## Ti2AlC [P63/mmc], Cl trapped at a vacancy of C, Cl next to 6 Ti, including the vacancy's formation, Cl taken from HCl with release of H2, removed C referred to the pure element
PBEsol on rescaled r2SCAN geometries results
remark: not checked against measurements
energy of solution ΔE_sol (ZPE not included): 2.13 eV
zero-point-corrected dissolution energy (zero-point term from r²SCAN): 2.16 eV

## molybdenum monocarbide (MoC) [P-6m2], Be-for-C substitution (Be_C)
optB86b-vdW on r2SCAN geometries results
remark: not checked against measurements
solution energy of Be relative to bulk Be and diamond: 3.06 eV

## Ti2AlN [P6_3/mmc], O bound to the Ti vacancy, O coordinated by 3 Al and 1 Ti, vacancy formation energy included, O referenced to O2 gas and removed Ti to elemental Ti
PBEsol on rescaled r2SCAN geometries results
remark: not checked against measurements
energy of solution ΔE_sol (ZPE not included): 0.07 eV
zero-point-corrected dissolution energy (zero-point term from r²SCAN): 0.11 eV

## AuAl2 [Fm-3m], Pd on Au's site
RPBE on r2SCAN geometries results
remark: not checked against measurements
Pd impurity formation energy, referenced to bulk Pd and bulk Au: -0.66 eV

## glassy CaMgSi2O6, one N2 molecule, most stable location in one simulation box, center-to-nearest-atom distance in undisturbed glass: 2.09 Å, shortest contact: N···O 2.60 Å
rev-vdW-DF2 on r2SCAN+rVV10 geometries results
remark: not checked against measurements; a learned potential made the glass; bonds of the glass change
dissolution energy (referenced to the free gas, negative if favorable): 0.86 eV

## extra Cd atom in porous OSG (SiCOH) with CH3:Si = 2:3, q = +1, midgap Fermi level, mean over the most stable site in each supercell
r2SCAN+rVV10 on r2SCAN geometries results
remark: not checked against measurements; the glass is a bond-switching model
solution energy referenced to bulk Cd: 2.12 eV
solution energy relative to a free Cd atom: 0.79 eV

## an extra Rh atom in amorphous MgAl2O4, charge +3, Fermi level at mid-gap, mean over cells' lowest sites
r2SCAN+rVV10 on r2SCAN geometries results
remark: not checked against measurements; a learned potential made the glass
solution energy referenced to bulk Rh: 4.89 eV
solution energy relative to a free Rh atom: -0.89 eV

## interstitial Ge atom in organosilicate glass (SiCOH) with CH3:Si = 1:1, q = 0, average of the lowest-energy sites of the cells
PBEsol on r2SCAN geometries results
remark: not checked against measurements; the glass is a bond-switching model
solution energy referenced to bulk Ge: 1.93 eV
solution energy relative to a free Ge atom: -2.22 eV

## cobalt disilicide (CoSi2) [Fm-3m], He bound to the Co vacancy, He coordinated by 8 Si and 5 Co, vacancy formation energy included, He referenced to He gas and removed Co to elemental Co
PBEsol on rescaled r2SCAN geometries results
remark: not checked against measurements; a site further from the vacancy may bind it more
energy of solution ΔE_sol (ZPE not included): 4.14 eV
zero-point-corrected dissolution energy (zero-point term from r²SCAN): 4.27 eV

## vanadium aluminum carbide (V2AlC) [P6_3/mmc], B bound to the V vacancy, B neighboring 3 C, incl. V vacancy formation, μ_B from B2H6 with H2 as product, μ_V from pure V
PBEsol on rescaled r2SCAN geometries results
remark: not checked against measurements
energy of solution ΔE_sol (ZPE not included): 3.64 eV
zero-point-corrected dissolution energy (zero-point term from r²SCAN): 3.32 eV

## Ni atom dissolved interstitially in amorphous Y2O3, q = +2, midgap Fermi level, mean over the most stable site in each supercell
PBEsol on r2SCAN geometries results
remark: not checked against measurements; a learned potential made the glass; an electronic state is unsure; the glass settled further in some cells
solution energy referenced to bulk Ni: 1.60 eV
solution energy relative to a free Ni atom: -3.86 eV

## glassy TiO2, one N2 molecule, most stable location in one simulation box, center-to-nearest-atom distance in undisturbed glass: 2.21 Å, shortest contact: N···O 2.34 Å
PBE0-D3(BJ) on r2SCAN+rVV10 geometries results
remark: not checked against measurements; a learned potential made the glass
dissolution energy (referenced to the free gas, negative if favorable): 1.07 eV

## tungsten semicarbide (W2C) [P-31m], Fe-for-W substitution (Fe_W), Δμ_i ≤ 0 and vacancy E_f ≥ 0 as the only bounds on the rich limits, no limits from other compounds
optB86b-vdW on r2SCAN geometries results
remark: not checked against measurements
solution energy of Fe under W-rich conditions, relative to bulk Fe: 0.51 eV
solution energy of Fe under C-rich conditions, relative to bulk Fe: 0.44 eV

## amorphous La2Hf2O7, one H2O molecule, at one cell's lowest site, centred 2.39 Å from the nearest atom of the undisturbed glass, closest contact H to O 1.41 Å
r2SCAN+rVV10 results
remark: not checked against measurements; a learned potential made the glass; for the intact gas, which may also react with the glass; a lower site may be missing
dissolution energy (referenced to the free gas, negative if favorable): -0.57 eV
ZPE term in the dissolution energy: 0.09 eV

## titanium disilicide (TiSi2) [Cmcm], Cd-for-Ti substitution (Cd_Ti), Δμ_i ≤ 0 and vacancy E_f ≥ 0 as the only bounds on the rich limits, no limits from other compounds
PBEsol on r2SCAN geometries results
remark: not checked against measurements
solution energy of Cd under Ti-rich conditions, relative to bulk Cd: 5.23 eV
solution energy of Cd under Si-rich conditions, relative to bulk Cd: 3.22 eV

## zirconium disilicide (ZrSi2) [Cmcm], Cr-for-Zr substitution (Cr_Zr), Δμ_i ≤ 0 and vacancy E_f ≥ 0 as the only bounds on the rich limits, no limits from other compounds
RPBE on r2SCAN geometries results
remark: not checked against measurements; may not be converged with the cell's size
solution energy of Cr under Zr-rich conditions, relative to bulk Cr: 2.51 eV
solution energy of Cr under Si-rich conditions, relative to bulk Cr: 0.85 eV

## Co atom dissolved interstitially in amorphous Ga2O3, q = +3, midgap Fermi level, mean over the most stable site in each supercell
DD-PBE0 on r2SCAN geometries results
remark: not checked against measurements; a learned potential made the glass
solution energy relative to a free Co atom: -5.24 eV

## an extra P atom in amorphous Cu50Zr50, relaxed from the largest voids, mean over sites
r2SCAN results
remark: not checked against measurements; a learned potential made the glass
solution energy referenced to bulk P: -2.49 eV

## an extra Co atom in amorphous Al3O3N, charge -1, Fermi level at mid-gap, mean over cells' lowest sites
HSE06 on r2SCAN geometries results
remark: not checked against measurements; a learned potential made the glass
solution energy relative to a free Co atom: 0.83 eV

## an extra La atom in amorphous Ni60Nb40, relaxed from the largest voids, mean over sites
PBEsol on r2SCAN geometries results
remark: not checked against measurements; a learned potential made the glass
solution energy referenced to bulk La: 1.79 eV

## osmium (Os) [P6_3/mmc], substitutional K dopant (K_Os)
r2SCAN results
remark: not checked against measurements
solution energy of K relative to bulk K: 8.00 eV

## Ni atom dissolved interstitially in amorphous As2Se3, q = 0, average of the lowest-energy sites of the cells
DD-PBE0 on r2SCAN geometries results
remark: not checked against measurements; a learned potential made the glass; the guest binds to a flaw of the glass in some cells
solution energy relative to a free Ni atom: -4.34 eV

## TiAlN2 [I41/amd], I trapped at a vacancy of Ti, I next to 6 N and 3 Ti, one Al atom moved from its own site to a site of Ti, including the vacancy's formation, I taken from I2 gas, removed Ti referred to the pure element
r2SCAN+rVV10 on rescaled r2SCAN geometries results
remark: not checked against measurements
energy of solution ΔE_sol (ZPE not included): 12.47 eV
zero-point-corrected dissolution energy (zero-point term from r²SCAN): 12.50 eV

## nickel disilicide (NiSi2) [Fm-3m], vanadium-for-Si substitution
PBEsol on r2SCAN geometries results
remark: not checked against measurements
V impurity formation energy, referenced to bulk V and bulk Si: 0.54 eV

## glassy Y2O3, one H2 molecule, most stable location in one simulation box, center-to-nearest-atom distance in undisturbed glass: 1.78 Å, shortest contact: H···O 1.99 Å
rev-vdW-DF2 on r2SCAN+rVV10 geometries results
remark: not checked against measurements; a learned potential made the glass; bonds of the glass change; for the intact gas, which may also react with the glass; counted from a lower form of the glass
dissolution energy (referenced to the free gas, negative if favorable): 0.07 eV

## an extra Au atom in amorphous HfSiO4, charge +2, Fermi level at mid-gap, mean over cells' lowest sites
r2SCAN+rVV10 on r2SCAN geometries results
remark: not checked against measurements; a learned potential made the glass
solution energy referenced to bulk Au: 3.58 eV
solution energy relative to a free Au atom: -0.24 eV

## TaN [P-62m], interstitial Ti
PBEsol on r2SCAN geometries results
remark: not checked against measurements; may not be converged with the cell's size
solution energy of Ti relative to bulk Ti: 8.01 eV

## zirconium diboride (ZrB2) [P6/mmm], Be-for-B substitution (Be_B)
PBEsol on r2SCAN geometries results
remark: not checked against measurements; may not be converged with the cell's size
Be impurity formation energy, referenced to bulk Be and bulk B: 0.97 eV

## NbC [Fm-3m], Pd on C's site
PBEsol on r2SCAN geometries results
remark: not checked against measurements; the ideal crystal is unstable in this method
solution energy of Pd relative to bulk Pd and diamond: 3.09 eV

## tantalum monocarbide (TaC) [Fm-3m], In-for-Ta substitution (In_Ta), Δμ_i ≤ 0 and vacancy E_f ≥ 0 as the only bounds on the rich limits, no limits from other compounds
r2SCAN results
remark: not checked against measurements
solution energy of In under Ta-rich conditions, relative to bulk In: 4.14 eV
solution energy of In under C-rich conditions, relative to bulk In: 3.51 eV

## Au atom dissolved interstitially in amorphous Ti47N33O20, initially placed in the largest voids and relaxed, averaged over sites
PBEsol on r2SCAN geometries results
remark: not checked against measurements; a learned potential made the glass
solution energy referenced to bulk Au: 1.55 eV

## Sb atom dissolved interstitially in amorphous La2O3, q = +1, midgap Fermi level, mean over the most stable site in each supercell
HSE06 on r2SCAN geometries results
remark: not checked against measurements; a learned potential made the glass; the glass settled further in some cells; this method may prefer other sites
solution energy relative to a free Sb atom: -2.36 eV